DFT results

| Crystal | Space group | Case | Method | Remark | Result |
|---|---|---|---|---|---|
| VZn2 | P6/mmm | (11-22) surface | r²SCAN+D4 | - | work function φ 4.29 eV |
| ScAlZrSe5 | No. 11 | - | r²SCAN+rVV10 | - | mass density 4.53 g/cm^3; decomposition energy ΔEd (compound minus competing phases) 10 meV per atom; atomization energy per atom 4.94 eV/atom |
| AgMnFeO4 | No. 13 | - | r²SCAN+U | - | total magnetic moment per atom 0.00 Bohr magnetons per atom |
| Pt2SnVSe6 | No. 2 | - | r²SCAN+rVV10 | - | formation energy from the elements -0.47 eV/atom |
| LaThCo4B4(101) slab | No. 22 | no spin | DFT-r2SCAN | - | surface energy per unit area 1.74 J/m^2 |
| ScIn3Se6 | No. 11 | - | r²SCAN+rVV10 | - | total magnetic moment per atom 0.00 Bohr magnetons per atom |
| Na2HgSn | No. 63 | start: HSE06 | G0W0 from HSE06 with spin-orbit coupling | - | G0W0 class margin 0.44 eV; signed inversion gap at the G0W0 level (negative when bands are inverted) -0.44 eV; lasting inversion energy E_inv at the G_0W_0 level -0.44 eV |
| CoSnF7 | No. 2 | - | r²SCAN+U+rVV10 | - | formation energy from the elements -2.39 eV/atom |
| NbMn2 | P63/mmc | - | DFT-PBEsol | - | K0 246 GPa |
| Au2RuTe3 | No. 162 | - | r²SCAN+rVV10 | - | formation energy from the elements 0.04 eV/atom |
| W3O5 | No. 12 | - | DFT-r2SCAN | - | total magnetic moment per atom 0.00 Bohr magnetons per atom |
| B6S | No. 57 | - | diffusion Monte Carlo on cohesion (with LDA's fixed nodes, against r²SCAN+rVV10) | - | diffusion Monte Carlo correction to the cohesive energy -0.26 eV/atom |
| forsterite (Mg2SiO4) | No. 62 | (100) face | DFT-r2SCAN | - | ionization energy 5.84 eV |
| Sc2Ge5 | No. 12 | - | DFT-r2SCAN | - | total magnetic moment per atom 0.00 Bohr magnetons per atom |
| Cu3O2F2 | No. 14 | - | r²SCAN+U+rVV10 | - | mass density 6.06 g/cm^3; decomposition energy ΔEd (compound minus competing phases) 82 meV per atom |
| BiNi2TiO6 | No. 148 | - | r²SCAN+U+rVV10 | the magnetic order is undecided | total magnetic moment per atom 0.00 Bohr magnetons per atom |